Calculated properties

## Sc4CS3 (I4/mmm)
DFT-r2SCAN results
density: 3.59 g/cm³
energy above competing phases: 75 meV/atom
states at Fermi level: 0.36 per eV per atom

## InAsTe₃ (P2₁/m, no. 11)
r²SCAN+rVV10 results
density: 6.32 g/cm³
energy above competing phases: 25 meV/atom
cohesive energy: 2.84 eV/atom
states at Fermi level: 0.02 per eV per atom

## Sm₂Co₂Ga (Immm, no. 71)
DFT-r2SCAN results
density: 8.25 g/cm³
energy above competing phases: 65 meV/atom
states at Fermi level: 0.48 per eV per atom

## V₂CAs MAX phase
DFT-r2SCAN results
density: 6.66 g/cm³
energy above competing phases: 12 meV/atom
cohesive energy: 5.58 eV/atom
states at Fermi level: 0.59 per eV per atom
experimental value: density = 6.63 g/cm³ (theoretical density from lattice parameters)

## CaTeF₆ (Fm3̄m, no. 225)
DFT-r2SCAN results
density: 2.88 g/cm³
energy above competing phases: 105 meV/atom
cohesive energy: 4.08 eV/atom

## BaSr₂O₃ (Fddd, no. 70)
DFT-r2SCAN results
density: 5.39 g/cm³
energy above competing phases: 22 meV/atom
cohesive energy: 5.24 eV/atom

## SeS₇ (P1, no. 1)
r²SCAN+rVV10 results
density: 2.40 g/cm³
energy above competing phases: 23 meV/atom
cohesive energy: 2.98 eV/atom

## Zr₂NbC₃ (Immm, no. 71)
DFT-r2SCAN results
density: 6.96 g/cm³
energy above competing phases: 7 meV/atom
cohesive energy: 7.67 eV/atom
states at Fermi level: 0.25 per eV per atom

## Sb₄As₂Se₃ (C2/m, no. 12)
optB86b-vdW results
density: 5.87 g/cm³
energy above competing phases: 58 meV/atom
states at Fermi level: 0.08 per eV per atom

## Ba₆Pd₃Au (P2₁/m, no. 11)
DFT-r2SCAN results
density: 5.76 g/cm³
energy above competing phases: 28 meV/atom
cohesive energy: 3.32 eV/atom
states at Fermi level: 0.64 per eV per atom

## Sr₆HfSe₈ (Fm3̄m, no. 225)
r²SCAN+rVV10 results
density: 4.75 g/cm³
energy above competing phases: 24 meV/atom
cohesive energy: 4.86 eV/atom

## YZr3N4 (Pm-3m)
DFT-r2SCAN results
density: 6.90 g/cm³
energy above competing phases: 51 meV/atom
cohesive energy: 6.96 eV/atom
states at Fermi level: 0.28 per eV per atom

## TlFe(BO₃)₂ (R3̄, no. 148)
DFT-r2SCAN results
density: 6.16 g/cm³
energy above competing phases: -2 meV/atom
cohesive energy: 5.53 eV/atom

## AlOF (Pnma, no. 62)
DFT-r2SCAN results
density: 3.33 g/cm³
energy above competing phases: 35 meV/atom
cohesive energy: 5.96 eV/atom

## Mn₃Fe₂Si₃ (P6₃/mcm, no. 193)
DFT-r2SCAN results
density: 6.15 g/cm³
energy above competing phases: -14 meV/atom
cohesive energy: 4.49 eV/atom
states at Fermi level: 0.39 per eV per atom

## SrAs₂S₄ (P1, no. 1)
DFT-r2SCAN results
density: 3.28 g/cm³
energy above competing phases: 54 meV/atom
cohesive energy: 3.55 eV/atom

## ZrMoN (P4/nmm, no. 129)
DFT-r2SCAN results
density: 8.27 g/cm³
energy above competing phases: 27 meV/atom
cohesive energy: 6.65 eV/atom
states at Fermi level: 0.39 per eV per atom

## Li₄TiO₄ (Cmcm, no. 63)
DFT-r2SCAN results
density: 2.60 g/cm³
energy above competing phases: -5 meV/atom
cohesive energy: 5.06 eV/atom

## CaNi₄As₃ (Pnma, no. 62)
DFT-r2SCAN results
density: 6.70 g/cm³
energy above competing phases: 27 meV/atom
cohesive energy: 4.20 eV/atom
states at Fermi level: 0.62 per eV per atom

## V₂Si₄O₁₁ (P1̄, no. 2)
r²SCAN+U results
density: 3.30 g/cm³
energy above competing phases: 89 meV/atom

## MnAl₂O₄ spinel
r²SCAN+U results
density: 4.15 g/cm³
energy above competing phases: -35 meV/atom
experimental value: density = 4.04 g/cm³ (spinel, X-ray density)

## CoSb₂O₃Br₂ (P1̄, no. 2)
r²SCAN+U+rVV10 results
density: 5.23 g/cm³
energy above competing phases: -29 meV/atom

## Cr₃Mn₃Ni₁₆Si₇ (R3m, no. 160)
DFT-r2SCAN results
density: 7.19 g/cm³
energy above competing phases: 1 meV/atom
cohesive energy: 4.86 eV/atom
states at Fermi level: 0.57 per eV per atom

## Mn₅As₄ (Cmc2₁, no. 36)
DFT-r2SCAN results
density: 6.12 g/cm³
energy above competing phases: 22 meV/atom
cohesive energy: 3.48 eV/atom
states at Fermi level: 0.35 per eV per atom